{"formula": "reaction AlFCl2(g) + e⁻ → AlCl2(g) + F⁻(g)", "xc": "PBE0-D3(BJ)//ωB97X-D3(BJ)", "remark": "not checked against measurements", "thermochemical reaction threshold ΔE(0 K) [eV]": 3.10}
{"formula": "HF/AlN(10-10) (4.3 molecules nm⁻² adsorbed on the clean surface)", "case": "0.93 nm² cell", "xc": "r²SCAN+rVV10", "avg. Bader partial charge prior to modification, surface N binding 1 added H [e]": -2.42, "mean net atomic charge (Bader) after modification, surface N with 1 added H neighbors [e]": -2.08, "avg. N-Al back bond length, surface before modification, intact bonds, surface N with 1 added H [Å]": 1.804, "mean N–Al back-bond length after modification, intact back bonds of surface N bonded to 1 added H [Å]": 1.886}
{"formula": "gaseous W(CO)5(PMe3)", "xc": "PBE0-D3(BJ)", "smallest W-C interatomic distance, central atom to ligand [Å]": 2.009, "longest W–C distance from central atom to ligand [Å]": 2.034, "d(W-P), centre to ligand [Å]": 2.495, "IAO net atomic charge on the central tungsten atom [e]": 0.12, "QTAIM charge on the central W [e]": 1.44}
{"formula": "amorphous In-Ga-Zn-O (In:Ga:Zn = 10:1:1)", "case": "In atom (with a share of the trapped electrons; neighbours O at 2.14, 2.18, 2.39 and 2.49 Å; nearest metal In at 3.20 Å; 1.79 Å from the defect) at an O vacancy (charge 0; the missing O was bonded to 3 In; nearest metals In at 1.8 Å, In at 1.8 Å, In at 3.0 Å, In at 3.2 Å and In at 3.5 Å)", "xc": "LAK ΔSCF on r²SCAN geometries", "remark": "not checked against measurements; a learned potential made the glass", "core-electron binding energy shift ΔCEBE of In 3d from the In mean in the defect-free film [eV]": -0.38}